Calculated properties

Mg at the Rh Σ3 (112)[1-10] symmetric tilt GB (fcc), most stable site, one solute atom per 0.71 nm²
functional: r²SCAN
shortest Mg-Rh distance from the solute: 2.64 Å
Bader charge of the Mg solute: 1.61 e
Voronoi volume of the Mg solute: 15.7 Å³